Calculated properties

Q: What does r2SCAN meta-GGA give for In2GaAlN4 (indium gallium aluminum nitride) [Cm, No. 8]?
A: The length of lattice vector a is 11.01 Å, the unit-cell parameter b is 3.311 Å, the cell length c is 5.809 Å and the lattice parameter β (conventional cell) is 99.88 °.

Q: What does DFT-LDA give for the (11-20) face of CdMgS2 (cadmium magnesium sulfide) [P3m1, No. 156] (slab thickness = 6.1 Å) (remark: doubtful: it includes the strain energy of another functional's geometry)?
A: The surface energy σ is 0.68 J/m2.

Q: What does DFT (PBEsol) give for a (100)-oriented Pd2GeSi surface [Pmn2_1, No. 31] (slab thickness = 3.5 Å)?
A: The mean nearest-neighbour distance is 2.330 Å, the distance between the top and bottom atomic planes of the slab is 2.320 Å and the minimum nearest-neighbour distance is 2.270 Å.

Task: estimate the DFT (PBE) result for Sn on the Ge site (Sn_Ge) (site 5 of 6) in Ge6SiC [P3m1, No. 156] (1 out of 24).
Answer: density of states within about 0.4 eV of the Fermi energy 0.118 states/eV per atom

Task: estimate the DFT (PBE) result for a neutral O vacancy (V_O) (next to 2 Zr) in hafnium zirconate (HfZrO4) [P-4m2, No. 115] (24-atom simulation cell, +2.4% equibiaxial strain parallel to (001)).
Answer: maximum change in position of a host atom 0.086 Å

Task: estimate the DFT (PBE) result for a sheet of bulk Janus 3R-MoSSe (3 layers thick) (remark: doubtful).
Answer: EA 3.51 eV

Q: What does DFT (PBEsol) give for a neutral S vacancy (V_S) in cubic zinc monosulfide (cell size N_atoms = 32)?
A: The computed largest eigenvalue gap in the neighborhood of the Fermi level is 2.257 eV and the computed energy of the lowest unoccupied state relative to the highest occupied state is 2.257 eV.
Measurements on undoped ZnS (β, F-43m) find a band gap of 3.6 eV (0 K).

Task: estimate the MACE-MPA-0 (machine-learned potential) result for a neutral Ge-on-Sn antisite (site 1 of 2) in Sn2GeSiO8 [Pmmm] (24-atom cell, from the pure elements).
Answer: formation energy 0.03 eV